First-principles data

Q: What does r²SCAN+rVV10 with HSE06 band edges give for a Nb4O5(100) contact to BeTe(110) (remark: this method failed a lab check: a barrier's change between two metals on one substrate)?
A: The electron barrier is 1.52 eV and the hole barrier is 0.862 eV.

Task: estimate the r²SCAN+rVV10 with HSE06 band edges result for I4/mmm MoSi2(101) on R-3c AlF3(0001) (remark: this method failed a lab check: a barrier's change between two metals on one substrate).
Answer: electron barrier 4.01 eV and hole barrier 6.73 eV

Task: estimate the r²SCAN+rVV10 with HSE06 band edges result for Cu(001) on SnO2(110) (rutile structure).
Answer: electron barrier -0.113 eV
In experiments on Cu on SnO2, the Schottky barrier for electrons is 0.47 eV (298 K, photoresponse).

Q: What does r²SCAN+rVV10 with HSE06 band edges give for P63/mmc Re(10-11) on Pmc21 InGaN2(010) [wurtzite (10-10)] (remark: this method failed a lab check: a barrier's change between two metals on one substrate)?
A: The electron barrier is -0.236 eV and the hole barrier is 1.83 eV.

Task: estimate the r²SCAN+rVV10 with HSE06 band edges result for a CoSn2(100) contact to AlGaAs2(100) [zincblende (110)] (remark: this method failed a lab check: a barrier's change between two metals on one substrate).
Answer: electron barrier 1.13 eV and hole barrier 0.617 eV

Q: What does r²SCAN+rVV10 with HSE06 band edges give for an Al(100) contact to TmNiSb(100) (remark: this method failed a lab check: a barrier's change between two metals on one substrate; 4f levels left out)?
A: The electron barrier is 0.163 eV and the hole barrier is 0.220 eV.

Q: What does r²SCAN+rVV10 with HSE06 band edges give for a TiH2(101) contact to ScAlN2(010) [wurtzite (10-10)] (remark: this method failed a lab check: a barrier's change between two metals on one substrate)?
A: The electron barrier is 1.71 eV and the hole barrier is 2.50 eV.

Task: estimate the r²SCAN+rVV10 with HSE06 band edges result for an Au(100) contact to Ba2PbO4(001) (remark: this method failed a lab check: a barrier's change between two metals on one substrate).
Answer: electron barrier 0.215 eV and hole barrier 2.19 eV

Task: estimate the r²SCAN+rVV10 with HSE06 band edges result for a NbGe2(10-10) contact to CaHI(001) (remark: this method failed a lab check: a barrier's change between two metals on one substrate).
Answer: electron barrier 0.695 eV and hole barrier 3.22 eV

Q: What does r²SCAN with HSE06 band edges give for the Cd/InAlAs2(110) contact (remark: this method failed a lab check: a barrier's change between two contacts on one III–V crystal; this method failed a lab check: a barrier's change between two nitrides or other such compounds on Si or Ge)?
A: The electron barrier is 0.741 eV and the hole barrier is 0.619 eV.

Q: What does r²SCAN+rVV10 with HSE06 band edges give for a Cu(100) contact to Ba2OTe(001) (remark: this method failed a lab check: a barrier's change between two metals on one substrate)?
A: The electron barrier is 0.361 eV and the hole barrier is 2.06 eV.

Q: What does r²SCAN+rVV10 with HSE06 band edges give for a Ti3AlN(110) contact to MgTe2(110) (remark: this method failed a lab check: a barrier's change between two metals on one substrate)?
A: The electron barrier is 0.835 eV and the hole barrier is 0.907 eV.